Calculated properties

Within r2SCAN, ZnPt3Pd (P21/m) is found to have a 4d orbital population per Pd atom (occupied states) of 9.3, a centroid of the occupied Pd 4d PDOS (EF = 0) of -2.78 eV, a 5d orbital population per Pt atom (occupied states) of 9.1, a centroid of the occupied Pt 5d PDOS (EF = 0) of -3.12 eV, a 3d orbital population per Zn atom (occupied states) of 10 and a centroid of the occupied Zn 3d PDOS (EF = 0) of -7.18 eV.

BiZnFeO5 (P21/c) was studied in r2SCAN+U, where its 3d orbital population per Fe atom (occupied states) equals 5.6, its barycentre of the filled part of the Fe 3d band referenced to the valence band edge Ev equals -5.64 eV, its 2p orbital population per O atom (occupied states) equals 5.1 and its barycentre of the filled part of the O 2p band referenced to the valence band edge Ev equals -2.72 eV.

Within r2SCAN+rVV10, BiSnBa2Sb (Pmmn) is found to have a 5p orbital population per Sb atom (occupied states) of 4.2 and a centroid of the occupied Sb 5p PDOS (EF = 0) of -1.99 eV.

IrCr2C (P63/mmc) was studied in r2SCAN, where its 3d orbital population per Cr atom (occupied states) equals 5.0, its centroid of the occupied Cr 3d PDOS (EF = 0) equals -2.81 eV, its 5d orbital population per Ir atom (occupied states) equals 7.9, its centroid of the occupied Ir 5d PDOS (EF = 0) equals -3.51 eV, its 2p orbital population per C atom (occupied states) equals 3.3 and its centroid of the occupied C 2p PDOS (EF = 0) equals -4.93 eV.

Mn2Nb9Ge8 (Pnma) was studied in r2SCAN, where its 4p orbital population per Ge atom (occupied states) equals 2.9 and its centroid of the occupied Ge 4p PDOS (EF = 0) equals -3.63 eV.

C12H30IKN6O6 (R-3) was studied in r2SCAN+rVV10, where its 2p orbital population per N atom (occupied states) equals 4.0, its barycentre of the filled part of the N 2p band referenced to the valence band edge Ev equals -4.67 eV, its 1s orbital population per H atom (occupied states) equals 0.6, its barycentre of the filled part of the H 1s band referenced to the valence band edge Ev equals -5.68 eV, its 5p orbital population per I atom (occupied states) equals 5.7 and its barycentre of the filled part of the I 5p band referenced to the valence band edge Ev equals -0.11 eV.

Within r2SCAN+U, Mn3O4 (I41/a) is found to have a 3d orbital population per Mn atom (occupied states) of 5.0, a barycentre of the filled part of the Mn 3d band referenced to the valence band edge Ev of -3.31 eV, a 2p orbital population per O atom (occupied states) of 5.1 and a barycentre of the filled part of the O 2p band referenced to the valence band edge Ev of -3.80 eV.

Within r2SCAN+rVV10, BiPb2KCl8 (P2/m) is found to have a 3p orbital population per K atom (occupied states) of 6.0, a barycentre of the filled part of the K 3p band referenced to the valence band edge Ev of -11.71 eV, a 6s orbital population per Pb atom (occupied states) of 2.0, a barycentre of the filled part of the Pb 6s band referenced to the valence band edge Ev of -6.12 eV, a 6p orbital population per Pb atom (occupied states) of 1.2 and a 6s orbital population per Bi atom (occupied states) of 2.0.

C12H12Cl3N2Sb (P-1) was studied in r2SCAN+rVV10, where its 2p orbital population per N atom (occupied states) equals 3.5, its barycentre of the filled part of the N 2p band referenced to the valence band edge Ev equals -5.06 eV, its 1s orbital population per H atom (occupied states) equals 0.7, its barycentre of the filled part of the H 1s band referenced to the valence band edge Ev equals -5.79 eV, its 2p orbital population per C atom (occupied states) equals 2.8 and its barycentre of the filled part of the C 2p band referenced to the valence band edge Ev equals -5.07 eV.

SnNiPt2 (P4/mmm) was studied in r2SCAN, where its 5d orbital population per Pt atom (occupied states) equals 9.1, its centroid of the occupied Pt 5d PDOS (EF = 0) equals -3.72 eV, its 3d orbital population per Ni atom (occupied states) equals 8.9, its centroid of the occupied Ni 3d PDOS (EF = 0) equals -1.56 eV, its 5s orbital population per Sn atom (occupied states) equals 1.4 and its centroid of the occupied Sn 5s PDOS (EF = 0) equals -8.45 eV.

CuNi2Sc2 (P4/mbm) was studied in r2SCAN, where its 3d orbital population per Sc atom (occupied states) equals 1.9, its centroid of the occupied Sc 3d PDOS (EF = 0) equals -2.32 eV, its 3d orbital population per Ni atom (occupied states) equals 8.9, its centroid of the occupied Ni 3d PDOS (EF = 0) equals -2.11 eV, its 3d orbital population per Cu atom (occupied states) equals 9.7 and its centroid of the occupied Cu 3d PDOS (EF = 0) equals -2.98 eV.

Bi2AuCa (I4/mmm) was studied in r2SCAN+rVV10, where its 5d orbital population per Au atom (occupied states) equals 9.8, its centroid of the occupied Au 5d PDOS (EF = 0) equals -4.62 eV, its 6s orbital population per Bi atom (occupied states) equals 1.9, its centroid of the occupied Bi 6s PDOS (EF = 0) equals -11.01 eV, its 6p orbital population per Bi atom (occupied states) equals 3.7 and its centroid of the occupied Bi 6p PDOS (EF = 0) equals -2.72 eV.

SnMnCr2N (P4/mmm) was studied in r2SCAN, where its 5p orbital population per Sn atom (occupied states) equals 3.2, its centroid of the occupied Sn 5p PDOS (EF = 0) equals -3.55 eV, its 2p orbital population per N atom (occupied states) equals 4.3 and its centroid of the occupied N 2p PDOS (EF = 0) equals -5.50 eV.

Within r2SCAN+U+rVV10, Fe2RbCsCl8 (C2/m) is found to have a 3p orbital population per Cl atom (occupied states) of 5.6 and a barycentre of the filled part of the Cl 3p band referenced to the valence band edge Ev of -1.31 eV.

Within r2SCAN, TiPt2Cu2 (C2/m) is found to have a 3d orbital population per Ti atom (occupied states) of 2.9, a centroid of the occupied Ti 3d PDOS (EF = 0) of -2.58 eV, a 5d orbital population per Pt atom (occupied states) of 9.0, a centroid of the occupied Pt 5d PDOS (EF = 0) of -3.67 eV, a 3d orbital population per Cu atom (occupied states) of 9.7 and a centroid of the occupied Cu 3d PDOS (EF = 0) of -2.82 eV.

Within r2SCAN+rVV10, CH10AlFN2O6P2 (Cmcm) is found to have a 2p orbital population per N atom (occupied states) of 4.3, a barycentre of the filled part of the N 2p band referenced to the valence band edge Ev of -6.02 eV, a 1s orbital population per H atom (occupied states) of 0.5, a barycentre of the filled part of the H 1s band referenced to the valence band edge Ev of -5.99 eV, a 3p orbital population per Al atom (occupied states) of 0.7 and a barycentre of the filled part of the Al 3p band referenced to the valence band edge Ev of -4.90 eV.